First-principles data

Formula  Case  Method  Remark  Shortest Mo-Al distance from the solute [angstrom]  Shortest Mo-Cu distance from the solute [angstrom]  Mo solute Voronoi volume [Å³]
Mo_Cu substitutional defect at the Σ5 (310)[001] symmetric tilt GB in CuAl<sub>2</sub> (θ)  most stable site, one solute atom per 0.91 nm²  r²SCAN  a lower, rearranged form isn't counted  2.58  2.60  14.9